- YNiSb2 [P4/nmm]: r2SCAN meta-GGA 5p orbital population per Sb atom (occupied states) 3.5, centre of gravity of the occupied Sb 5p states with respect to the Fermi energy -3.38 eV
- AgO6PtSb [P-31c]: r2SCAN meta-GGA 5p orbital population per Sb atom (occupied states) 1.0, centre of gravity of the occupied Sb 5p states with respect to the Fermi energy -5.36 eV, 2p orbital population per O atom (occupied states) 4.9, centre of gravity of the occupied O 2p states with respect to the Fermi energy -3.51 eV
- AsTe [C2]: r2SCAN+rVV10 4s orbital population per As atom (occupied states) 1.8, As 4s-band center vs. VBM (occupied states) -10.78 eV, 4p orbital population per As atom (occupied states) 3.1, As 4p-band center vs. VBM (occupied states) -3.65 eV, 5s orbital population per Te atom (occupied states) 1.9, Te 5s-band center vs. VBM (occupied states) -10.95 eV
- In2ScZr [Cmmm]: r2SCAN meta-GGA 3d orbital population per Sc atom (occupied states) 1.9, centre of gravity of the occupied Sc 3d states with respect to the Fermi energy -1.48 eV, 4d orbital population per Zr atom (occupied states) 3.2, centre of gravity of the occupied Zr 4d states with respect to the Fermi energy -1.57 eV, 5s orbital population per In atom (occupied states) 1.1, centre of gravity of the occupied In 5s states with respect to the Fermi energy -6.06 eV